{"formula": "Co3P2", "sg": "P-4m2", "xc": "r2SCAN", "net magnetic moment [μB/atom]": 0.04}
{"formula": "GdAu3Al7", "sg": "R-3c", "xc": "r2SCAN", "net magnetic moment [μB/atom]": 0.00}